crystal  symmetry  case  method  remark  result
Ca2NiZn7  C222  Au substituting for Zn (site 2 of 5), 1 in 21  hybrid DFT (HSE06)  doubtful  substitution energy -0.52 eV
Y2Mo2Ge2C  -  (100)-cut slab, about 9 Å thick (on the ordered crystal's own axes)  DFT (r2SCAN)  -  work function 3.43 eV
Na5GaGe2  P21/m  -  DFT (r2SCAN)  -  a 5.585 angstrom; unit-cell parameter b 9.228 angstrom; unit-cell parameter c 8.240 angstrom; crystal density 2.605 g/cc; average distance from each atom to its closest neighbor 2.785 angstrom; conventional unit-cell parameter β 98.00 deg
Y2Au2Sn  P42/mnm  v_Y⁰ (site 2 of 2), 40-atom cell, from the pure elements  DFT-PBEsol  doubtful: this method may have relaxed the cell to another structure than the given one  E_form 3.18 eV
ordered Cd0.5Zn0.5S0.5Se0.5  Pm  (010)-oriented surface, 14.1 Å film  DFT (r2SCAN)  -  electron affinity 3.98 eV
FeCo3Ni2  P3m1  (11-20)-oriented surface, 7.4 Å film  HISS  doubtful  work function 4.16 eV
AgHg2AlTe4  I-42m  Au_Hg, 1 in 8  hybrid DFT (HSE06)  doubtful  M_tot per cell 1 μ_B
ordered In0.8Ga0.2P0.8As0.2  I-4m2  v_In⁰ (next to 4 P), 30-atom cell  DFT (r2SCAN)  -  average nearest-neighbor outward relaxation at the defect site -0.086 angstrom; max. displacement of host atoms 0.199 angstrom